Computed values

Calculations on O2 adsorbed on Ru(10-15) precovered with 1.8 PhEt per nm² (1.69 nm² cell, PhEt: ethylbenzene) with rev-vdW-DF2 (remark: an adsorbed state may be short-lived; only a state on top of the layer, and a chemisorbed one may have been missed; it may split as it lands) yield a Bader net charge Q_ads of -0.26 e, a change in work function due to adsorption of 0.41 eV and a wavenumber of the stiffest harmonic adsorbate mode of 1319 cm⁻¹.